First-principles data

r2SCAN+rVV10 predicts that BaPtH₃ (space group C2/c, #15) has a bulk modulus of 45 GPa.

r2SCAN gives AlGe2As (space group Pmm2) a formation energy of -0.28 eV per atom.

phonons alone in r2SCAN, at 300 K gives Rh₂Zn₃ (space group I4/mmm, #139) a mean free path of electrons at 300 K of 14.0 nm.

r2SCAN gives Be₂Ge₂As₃P (space group C2, #5) a formation energy of -0.27 eV per atom.

r2SCAN predicts that SrC₃Br (space group P-3m1, #164) has a volume of 18.6 Å³ per atom.

r2SCANh predicts that LiCu₅Ta₂Te₈ (space group P-4m2, #115) has a density of 6.33 g/cm³ and an energy above competing phases of 57 meV/atom.

r2SCAN, harmonic gives InS₉ (space group R-3, #148) a lowest optical phonon at Γ (negative if imaginary) by r2SCAN of 45 cm⁻¹, a highest phonon at Γ without the LO shift by r2SCAN of 513 cm⁻¹, a lowest phonon among the waves that double the cell (negative if imaginary) by r2SCAN of 24 cm⁻¹, a most imaginary phonon (negative, or 0 if there is none) by r2SCAN of 0 cm⁻¹, a top of the phonon spectrum by r2SCAN of 517 cm⁻¹ and a mean phonon frequency by r2SCAN of 215 cm⁻¹.

phonons alone in r2SCAN, at 300 K gives Zn₃Al (space group P4/mmm, #123) a mean free path of electrons at 300 K in r2SCAN of 14.4 nm.

r2SCAN gives Ca2NiS (space group Cmcm) a formation energy of -1.21 eV per atom.

r2SCAN predicts that MgZr2N3 (space group I4/mmm) has a bulk modulus of 232 GPa.

r2SCAN+U gives TlTiVO₅ (space group Pna2₁, #33) a theoretical band gap of 2.84 eV.

r2SCAN gives the (113) surface plane of Co₇ZnB₄ (space group Amm2, #38) a surface energy of 2.44 J/m².